When bismuth ferrite (BiFeO₃) [R3c, no. 161] (under biaxial strain of +1.5% in the (0001) plane, other dimensions fixed) is calculated with GGA-PBEsol (remark: not the ground state), the mean nearest-neighbour distance is 2.045 angstrom, the shortest Bi–neighbor distance in the first coordination shell is 2.361 angstrom and the first-shell Bi bond distance (max.) is 2.462 angstrom.
We ran GGA-PBEsol on Co₃PtSi₄ [Amm2, no. 38] (under biaxial strain of +1.5% in the (010) plane, other dimensions fixed) and found that its mean nearest-neighbour distance is 2.359 angstrom, its shortest Co–neighbor distance in the first coordination shell is 2.324 angstrom and its first-shell Co bond distance (max.) is 2.914 angstrom.
We ran GGA-PBE on BC₂Li₂ [I4/mmm, no. 139] (in the unit cell of Sc₂BC₂) and found that its mean nearest-neighbour distance is 1.685 angstrom and its mean distance between the lithium site and the 5 closest atoms is 2.337 angstrom.
When Co₃Li₄MnO₈ [R3̄m, no. 166] (under biaxial strain of -3% in the (0001) plane, other dimensions fixed) is calculated with GGA-PBE, the mean nearest-neighbour distance is 1.953 angstrom, the shortest Co–neighbor distance in the first coordination shell is 1.917 angstrom and the first-shell Co bond distance (max.) is 1.925 angstrom.
We ran r²SCAN on C₄Si₂TaW [P3m1, no. 156] (under biaxial strain of -2.4% in the (0001) plane, other dimensions fixed) and found that its mean nearest-neighbour distance is 1.918 angstrom, its shortest Ta–neighbor distance in the first coordination shell is 2.030 angstrom and its first-shell Ta bond distance (max.) is 2.137 angstrom.
We ran rev-vdW-DF2 on GaGeScTe₄ [R3m, no. 160] (in the unit cell of GeScSbTe₄) and found that its mean nearest-neighbour distance is 2.859 angstrom and its mean distance between the gallium site and the 6 closest atoms is 3.020 angstrom.
When Cl₆CsMg₂Rb [P6̄m2, no. 187] (under biaxial strain of -3% in the (0001) plane, other dimensions fixed) is calculated with GGA-PBE, the mean nearest-neighbour distance is 2.716 angstrom, the shortest Cl–neighbor distance in the first coordination shell is 2.504 angstrom and the first-shell Cl bond distance (max.) is 2.507 angstrom.
When CuAu-ordered AsGa₂Sb (under uniaxial strain of +1% in the [001] direction, other dimensions fixed) is calculated with GGA-PBE, the mean nearest-neighbour distance is 2.574 angstrom, the shortest Sb–neighbor distance in the first coordination shell is 2.663 angstrom and the first-shell Sb bond distance (max.) is 2.663 angstrom.
We ran GGA-PBEsol on a sheet of MnFeTe2 (-2% uniaxial strain in its plane, at right angles to a shortest lattice vector) and found that its mean nearest-neighbour distance is 2.541 angstrom, its height difference Δz between the highest and lowest atoms is 3.627 angstrom, its shortest Fe–neighbor distance in the first coordination shell is 2.537 angstrom, its first-shell Fe bond distance (max.) is 2.559 angstrom and its transverse in-plane strain ε_trans is 1.749 %.
When germania (GeO₂) [Ima2, no. 46] is calculated with GGA-PBEsol (remark: doubtful), the mean nearest-neighbour distance is 1.745 angstrom, the cell length a is 10.92 angstrom, the unit cell dimension b is 8.301 angstrom, the unit-cell parameter c is 5.080 angstrom and the mean distance between the germanium site and the 4 closest atoms is 1.752 angstrom.
When AlN₂W [Imm2, no. 44] (in the unit cell of VWN₂) is calculated with GGA-PBE, the mean nearest-neighbour distance is 2.120 angstrom and the mean distance between the aluminum site and the 6 closest atoms is 2.142 angstrom.
We ran GGA-PBEsol on C₆GeSi₅ [Cm, no. 8] (in the unit cell of PbSi₅C₆) and found that its mean nearest-neighbour distance is 1.938 angstrom and its mean distance between the germanium site and the 4 closest atoms is 2.003 angstrom.
We ran GGA-PBEsol on a 2D form of Ga₂In₄SSe₅ (in-plane strain: +1.5%, biaxial) and found that its mean nearest-neighbour distance is 2.521 angstrom, its height difference Δz between the highest and lowest atoms is 5.288 angstrom, its shortest In–neighbor distance in the first coordination shell is 2.546 angstrom and its first-shell In bond distance (max.) is 2.764 angstrom.
We ran GGA-PBEsol on Cs3CuO [P63/mmc] (+1% uniaxial strain along [1-100], other dimensions held) and found that its mean nearest-neighbour distance is 2.991 angstrom, its shortest Cu–neighbor distance in the first coordination shell is 3.893 angstrom and its first-shell Cu bond distance (max.) is 4.231 angstrom.
When STe₃V₂ [P3̄m1, no. 164] (in the unit cell of Mo₂STe₃) is calculated with rev-vdW-DF2, the mean nearest-neighbour distance is 2.582 angstrom and the mean distance between the vanadium site and the 6 closest atoms is 2.613 angstrom.
When CSiSnTa [P3m1, no. 156] (in the unit cell of GeSiCSn) is calculated with GGA-PBE, the mean nearest-neighbour distance is 2.379 angstrom and the first-shell ⟨d⟩ at the Ta site is 3.088 angstrom.
We ran PBE+D3(BJ) on MgO₈Sn₇ [I4mm, no. 107] ([100]–[001] shear strain: +3.6%) and found that its mean nearest-neighbour distance is 2.187 angstrom, its shortest Mg–neighbor distance in the first coordination shell is 1.984 angstrom and its first-shell Mg bond distance (max.) is 1.986 angstrom.
When D03 Fe₃Ga [Fm3̄m, no. 225] (in the unit cell of Fe₃Si) is calculated with GGA-PBE, the mean nearest-neighbour distance is 2.426 angstrom and the mean distance between the gallium site and the 8 closest atoms is 2.426 angstrom.
We ran GGA-PBE on AlRe [P4/mmm, no. 123] (in the unit cell of MnAl) and found that its mean nearest-neighbour distance is 2.615 angstrom and its mean distance between the rhenium site and the 12 closest atoms is 2.660 angstrom.
When InGaPSb [P3m1] (on the lattice of InGaAsSb) is calculated with GGA-PBE, the mean nearest-neighbour distance is 2.594 angstrom and the mean distance between the phosphorus site and the 4 closest atoms is 2.591 angstrom.
When HfN₃NbTi [P3̄m1, no. 164] (under uniaxial strain of +3% in the [0001] direction, other dimensions fixed) is calculated with r²SCAN, the mean nearest-neighbour distance is 2.200 angstrom, the shortest N–neighbor distance in the first coordination shell is 2.128 angstrom and the first-shell N bond distance (max.) is 2.262 angstrom.
When HfTaNbZrO8 [Cmm2] (+3% uniaxial strain along [100], other dimensions held) is calculated with r²SCAN, the mean nearest-neighbour distance is 2.044 angstrom, the shortest Ta–neighbor distance in the first coordination shell is 2.019 angstrom and the first-shell Ta bond distance (max.) is 2.039 angstrom.
When Ga3AlN4 [Pm] (-2.25% biaxial strain in the (001) plane, other dimensions held) is calculated with GGA-PBE, the mean nearest-neighbour distance is 1.907 angstrom, the shortest Al–neighbor distance in the first coordination shell is 1.878 angstrom and the first-shell Al bond distance (max.) is 1.888 angstrom.
We ran GGA-PBE on PbBi [C2/m] (+1% uniaxial strain along [100], other dimensions held) and found that its mean nearest-neighbour distance is 3.200 angstrom, its shortest Pb–neighbor distance in the first coordination shell is 3.154 angstrom and its first-shell Pb bond distance (max.) is 3.436 angstrom.
When Zn7S4Se3 [R3m] (+2.4% biaxial strain in the (0001) plane, other dimensions held) is calculated with GGA-PBEsol, the mean nearest-neighbour distance is 2.384 angstrom, the shortest Se–neighbor distance in the first coordination shell is 2.444 angstrom and the first-shell Se bond distance (max.) is 2.466 angstrom.
When MgPdTe₄ [P2₁/c, no. 14] (under biaxial strain of +1% in the (010) plane, other dimensions fixed) is calculated with GGA-PBEsol, the mean nearest-neighbour distance is 2.745 angstrom, the shortest Te–neighbor distance in the first coordination shell is 2.681 angstrom and the first-shell Te bond distance (max.) is 3.017 angstrom.
When CuRu [Pm3̄m, no. 221] (in the unit cell of RuAl) is calculated with LDA, the mean nearest-neighbour distance is 2.562 angstrom and the mean distance between the copper site and the 8 closest atoms is 2.562 angstrom.
When Pb2ZrTiO6 [R3m] (+1.6% biaxial strain in the (0001) plane, other dimensions held) is calculated with GGA-PBEsol, the mean nearest-neighbour distance is 2.060 angstrom, the shortest O–neighbor distance in the first coordination shell is 1.898 angstrom and the first-shell O bond distance (max.) is 2.103 angstrom.
When cubic palladium diselenide (under biaxial strain of +1.6% in the (111) plane, other dimensions fixed) is calculated with GGA-PBE, the mean nearest-neighbour distance is 2.508 angstrom, the shortest Pd–neighbor distance in the first coordination shell is 2.646 angstrom and the first-shell Pd bond distance (max.) is 2.668 angstrom.
We ran GGA-PBE on Ba₂O₆SnTi [P4/mmm, no. 123] (under biaxial strain of +1.5% in the (001) plane, other dimensions fixed) and found that its mean nearest-neighbour distance is 2.217 angstrom, its shortest Sn–neighbor distance in the first coordination shell is 2.063 angstrom and its first-shell Sn bond distance (max.) is 2.141 angstrom.
When a 2D form of nickel metavanadate (NiV₂O₆) (in-plane strain: +1.5%, biaxial) is calculated with GGA-PBEsol, the mean nearest-neighbour distance is 1.718 angstrom, the height difference Δz between the highest and lowest atoms is 6.013 angstrom, the shortest O–neighbor distance in the first coordination shell is 1.639 angstrom and the first-shell O bond distance (max.) is 1.790 angstrom.
We ran r²SCAN on KO₃Sn [P4mm, no. 99] ([100]–[001] shear strain: +3.6%) and found that its mean nearest-neighbour distance is 2.145 angstrom, its shortest Sn–neighbor distance in the first coordination shell is 1.944 angstrom and its first-shell Sn bond distance (max.) is 2.029 angstrom.